First-principles data

We ran HSE06 on a Se_N center in monoclinic ordered Ga0.125Al0.875N (Cm, #8) (an ordered alloy, on the 4b site with 3 Al + 1 Ga neighbours at a mean 1.90 Å) and found that its distance from the Se atom to its nearest neighbour, Al (charge +1) is 2.27 Å, its displacement of the Se atom from the lattice site (charge +1) is 0.07 Å, its distance from the Se atom to its nearest neighbour, Al (charge 0) is 2.28 Å, its displacement of the Se atom from the lattice site (charge 0) is 0.16 Å, its distance from the Se atom to its nearest neighbour, Al (charge -1) is 2.28 Å and its displacement of the Se atom from the lattice site (charge -1) is 0.23 Å.